DD-r2SCANH gives a neutral indium vacancy (VIn) (site 2 of 4) in In$_{4}$Ga$_{3}$BP$_{8}$ (space group P2, #3) (32-atom cell) (remark: doubtful) a total spin moment per cell of 1 μ_B. r2SCAN+SOC gives the (11$\bar{2}$0) surface plane of BaSrPtGe (barium strontium platinum germanide) (space group R3m, #160) (11.0 Å film) a workfunction of 2.7 eV. DFT-LDA predicts that a film, in (110) orientation, of WIr$_{2}$Ga intermetallic (about 10 Å thick, with Sn for the outermost Ga) has a theoretical band gap of 0.0 eV. r2SCAN meta-GGA predicts that Cd2Zn4S5Te (space group P3) has a V/N of 23 Å³/atom. r2SCAN+D4 gives the (010) surface plane of InAlTe$_{3}$ (indium aluminum telluride) (space group P2$_{1}$/c, #14) (12.2 Å film) a surface energy γ of 0.3 J/m2. DFT-LDA gives the (101) surface plane of NbCo$_{3}$Al$_{2}$ intermetallic (space group P4/mmm, #123) (10.6 Å film) a theoretical band gap of 0.0 eV. HSE06 hybrid DFT predicts that AgCd$_{2}$GaSe$_{4}$ (silver cadmium gallium selenide) (space group I$\bar{4}$2m, #121) has a theoretical band gap of 1.4 eV. Measurements on AgCd2GaSe4 (phase not stated) find a band gap of 1.74 eV (77 K, approximate value). rev-vdW-DF2 gives the (100) surface plane of CoPtNi$_{2}$ intermetallic (space group I$\bar{4}$m2, #119) (9.0 Å film) (remark: doubtful: it includes the strain energy of another functional's geometry) a surface energy γ of 2.6 J/m2.